Calculated properties

compound, symmetry, system, method, calculated energy gap [eV]
La5CSe4, I4, -, r2SCAN+SOC, 0.0
ScCo2Ga4, R-3m, -, HSE12s, 0.0
ZrTiSn2Se2, P4mm, at 1 GPa, DFT (PBEsol), 0.0
Li2Bi2O2SSe, P4mm, -, GW (G0W0 from r2SCAN), 2.4